Simulation summary

gas-phase reaction MoCpEt(CO)3 + NH3 → MoCp(NH2)(CO)3 + C2H6 | CCSD(T)//PBE0-D3(BJ) (remark: not checked against measurements; the barrier from the reactants' complex may be much higher) | activation enthalpy at 298 K (one step, from separated reactants) 233.6 kJ/mol
gas-phase reaction PH2(NiPr2) → PH + HNiPr2 | PBE0-D3(BJ) (remark: not checked against measurements; the products need a change of spin) | activation enthalpy at 298 K (one step) 206.0 kJ/mol | activation entropy at 298 K and 1 bar (one step) -2 J/(mol K)
gas-phase reaction GaMe2(OiPr) → GaHMe2 + Me2CO | CCSD(T)//PBE0-D3(BJ) (remark: not checked against measurements; the saddle lies below the separated products) | activation enthalpy at 298 K (one step) 121.9 kJ/mol
SiH2N(CH3)2 + NH3 abstraction channel of the gas-phase SiH3N(CH3)2 + NH2 reaction | PBE0-D3(BJ)//ωB97X-D3(BJ) (remark: the same calculation in ωB97M-V missed its lab check on activation energies) | activation enthalpy at 298 K (from separated reactants, doublet path) -4.0 kJ/mol
gas-phase reaction Hf(CH3)2Cp2 → Hf(cyclo[CCHCHCHCH])(CH3)Cp + CH4 | ωB97M-V//PBE0-D3(BJ) (remark: this method missed its lab check on main-group barriers) | activation enthalpy at 298 K (one step) 242.2 kJ/mol
gas-phase reaction GaMe2(OiPr) + HF → GaMeF(OiPr) + CH4 | ωB97M(2)//PBE0-D3(BJ) (remark: not checked against measurements; the barrier from the reactants' complex may be much higher) | activation enthalpy at 298 K (one step, from separated reactants) 35.9 kJ/mol
the gas-phase reaction CoCp(CO) + SiF(OH)(OSiH3)2 → CoH(OSiF(OSiH3)2)Cp(CO), second reactant: a molecular model of a silanol beside a fluoride; surface modeled: silica | ωB97M-V//ωB97X-D3(BJ) (remark: not checked against measurements) | activation enthalpy at 298 K (from separated reactants, singlet path) 82.9 kJ/mol
the gas-phase reaction CoHCl → Co + HCl | ωB97M(2)//PBE0-D3(BJ) (remark: not checked against measurements) | activation enthalpy at 298 K (one step) 221.6 kJ/mol
the gas-phase reaction TaF4(NiPr2) → TaHF4 + iPrN=CMe2 | ωB97M(2)//PBE0-D3(BJ) (remark: not checked against measurements; the saddle lies below the separated products) | activation enthalpy at 298 K (one step) 169.6 kJ/mol
the gas-phase reaction Ir(C5Me5)(CO)2 + H2 → IrH(CO)2 + C5Me5H | r2SCAN-D4//PBE0-D3(BJ) (remark: not checked against measurements; the saddle lies below the separated products; oxidative addition wasn't searched) | activation enthalpy at 298 K (one step, from separated reactants) 137.7 kJ/mol
the gas-phase reaction C6H5NH2 + Si(NH2)4 → NH3 + Si(NH2)3(NHC6H5), second reactant: a molecular model of an amino group; surface modeled: silicon nitride | PW6B95-D3(BJ)//ωB97X-D3(BJ) (remark: not checked against measurements) | activation enthalpy at 298 K (from separated reactants, singlet path) 111.9 kJ/mol
gas-phase reaction SnMe3(NMe2) → SnHMe3 + MeN=CH2 | PBE0-D3(BJ) (remark: not checked against measurements) | activation enthalpy at 298 K (one step) 245.6 kJ/mol | activation entropy at 298 K and 1 bar (one step) -7 J/(mol K)